Computed values

We ran PET-OMat-S+D3(BJ) (machine-learned potential) on AlInSe4 (aluminum indium selenide) [C2/m] (remark: doubtful: the cell and its end members may not have kept one structure) and found that its E_mix (ref. InSe2 and AlSe2, both C2/m) is 22.23 meV per atom.